First-principles data

CaRuO3 (space group R-3c); GGA-PBEsol; bulk modulus K 166 GPa
PdPtGe (space group P4/nmm); r²SCAN; bulk modulus K 172 GPa
Cd3Y3Au2Ag (space group P-62m); GGA-PBEsol; bulk modulus K 87 GPa
TiNb2CN2 (space group I4/mmm); MACE-MPA-0 (machine-learned potential); bulk modulus K 285 GPa
Pd6CdGa (space group P-6m2); PET-MAD-S 1.6 (machine-learned potential); bulk modulus K 147 GPa
AcSbOSe2 (space group P4/nmm); SevenNet-l3i5+D3(BJ) (machine-learned potential); bulk modulus K 67 GPa
Sc2Ti2SiGe (space group Imma); PET-OMAD-S (machine-learned potential); bulk modulus K 93 GPa
ordered Nb3Mo0.75W0.25 (space group I4/mmm); SevenNet-l3i5 (machine-learned potential); bulk modulus K 199 GPa